First-principles data

At the DFT (PBEsol) level, Ag5Sn (C2) shows a volume of 18 Å³/atom.

According to DFT (r2SCAN), SrCaMgAsBi (Cmc21) has a volume of 30 Å³/atom.